Computed values

Task: estimate the r²SCAN and PBEsol+U result for Ca6Co(CN2)2N3 (space group P21212) (remark: signs depend on the cell's orientation).
Answer: piezoelectric constant d14 -44.9 pC/N, piezoelectric constant d25 -2.1 pC/N and piezoelectric constant d36 -4.6 pC/N

Task: estimate the r²SCAN+rVV10 and r²SCAN result for Bi₂Ca₄Te (space group No. 122) (remark: signs depend on the cell's orientation).
Answer: piezoelectric constant d14 9.9 pC/N and piezoelectric constant d36 11.4 pC/N

Task: estimate the r²SCAN result for Zr3O3N2 (space group Cm) (remark: signs depend on the cell's orientation).
Answer: piezoelectric constant d31 0.1 pC/N, piezoelectric constant d32 -0.3 pC/N, piezoelectric constant d33 -1.2 pC/N and piezoelectric constant d35 -2.3 pC/N

Task: estimate the r²SCAN+rVV10 and r²SCAN result for Ba₂MgS₅Sn (space group No. 36) (remark: signs depend on the cell's orientation).
Answer: piezoelectric constant d15 -21.3 pC/N, piezoelectric constant d24 13.9 pC/N, piezoelectric constant d31 -3.9 pC/N, piezoelectric constant d32 8.5 pC/N and piezoelectric constant d33 -0.6 pC/N

Q: What does r²SCAN+U and HSE06 give for CoFeAlO4 (space group P4122) (remark: signs depend on the cell's orientation)?
A: The piezoelectric constant d14 is 0.1 pC/N.

Q: What does r²SCAN give for AlGaSe₆Zn₃ (space group No. 146) (remark: signs depend on the cell's orientation)?
A: The piezoelectric constant d11 is 0.8 pC/N, the piezoelectric constant d14 is 0.8 pC/N, the piezoelectric constant d15 is -2.6 pC/N, the piezoelectric constant d22 is -0.1 pC/N, the piezoelectric constant d31 is -0.8 pC/N and the piezoelectric constant d33 is 0.1 pC/N.

Q: What does PBEsol+U give for MnCrV4O12 (space group P1) (remark: signs depend on the cell's orientation)?
A: The piezoelectric constant d31 is 1.5 pC/N, the piezoelectric constant d32 is 0.1 pC/N, the piezoelectric constant d33 is -4.5 pC/N, the piezoelectric constant d34 is -9.8 pC/N, the piezoelectric constant d35 is 3.7 pC/N and the piezoelectric constant d36 is -2.3 pC/N.

Task: estimate the r²SCAN result for BiVO4 (space group C2) (remark: signs depend on the cell's orientation).
Answer: piezoelectric constant d14 17.7 pC/N, piezoelectric constant d16 57.1 pC/N, piezoelectric constant d21 9.8 pC/N, piezoelectric constant d22 30.5 pC/N, piezoelectric constant d23 8.0 pC/N and piezoelectric constant d25 9.7 pC/N

Task: estimate the r²SCAN result for HgZnS2 (space group Cm) (remark: signs depend on the cell's orientation).
Answer: piezoelectric constant d31 1.2 pC/N, piezoelectric constant d32 -4.4 pC/N, piezoelectric constant d33 2.7 pC/N and piezoelectric constant d35 -8.5 pC/N

Task: estimate the r²SCAN and HSE06 result for MnAl2Se2S2 (space group C2) (remark: signs depend on the cell's orientation).
Answer: piezoelectric constant d34 3.1 pC/N and piezoelectric constant d36 -0.4 pC/N

Task: estimate the r²SCAN and HSE06 result for Cu₃O₆V (space group No. 36) (remark: signs depend on the cell's orientation).
Answer: piezoelectric constant d15 -1.7 pC/N, piezoelectric constant d24 -5.0 pC/N, piezoelectric constant d31 4.7 pC/N, piezoelectric constant d32 -2.9 pC/N and piezoelectric constant d33 -2.7 pC/N

Task: estimate the r²SCAN+U and HSE06 result for CaFeLaO₆W (space group No. 1) (remark: signs depend on the cell's orientation).
Answer: piezoelectric constant d31 -1.2 pC/N, piezoelectric constant d32 0.3 pC/N, piezoelectric constant d33 1.1 pC/N, piezoelectric constant d34 -0.4 pC/N, piezoelectric constant d35 4.3 pC/N and piezoelectric constant d36 -2.1 pC/N

Q: What does r²SCAN give for Al₂S₅Zn₂ (space group No. 4) (remark: signs depend on the cell's orientation)?
A: The piezoelectric constant d14 is 0.0 pC/N, the piezoelectric constant d16 is 5.0 pC/N, the piezoelectric constant d21 is 1.3 pC/N, the piezoelectric constant d22 is -2.8 pC/N, the piezoelectric constant d23 is 1.4 pC/N and the piezoelectric constant d25 is 0.0 pC/N.

Q: What does r²SCAN give for Li2O2 (space group P-62m) (remark: signs depend on the cell's orientation)?
A: The piezoelectric constant d11 is -1.7 pC/N.

Q: What does r²SCAN give for Ag₂AsInS₄ (space group No. 1) (remark: signs depend on the cell's orientation)?
A: The piezoelectric constant d11 is 41.6 pC/N, the piezoelectric constant d12 is -32.0 pC/N, the piezoelectric constant d13 is -1.0 pC/N, the piezoelectric constant d14 is 41.6 pC/N, the piezoelectric constant d15 is 68.6 pC/N and the piezoelectric constant d16 is 30.4 pC/N.

Q: What does r²SCAN give for AlHf₂Ni₂Sb (space group No. 122) (remark: signs depend on the cell's orientation)?
A: The piezoelectric constant d14 is -2.9 pC/N and the piezoelectric constant d36 is -2.6 pC/N.